According to WC, AlB2-type magnesium diboride (under 20 GPa) has a calculated band gap E_g of 0.00 eV. When MgB2 (P6/mmm) at ambient pressure is measured, the band gap is 0 eV (a metal, no gap). At the r2SCAN+D3(BJ) level, zincblende Sn0.5Ge0.5 (under biaxial strain of -0.8% in the (001) plane) shows a DOS near E_F (about ±0.2 eV) of 0.010 states/eV per atom, a strain energy of 1.168 meV per atom and a mean in-plane stress (negative in compression) of -0.802 GPa.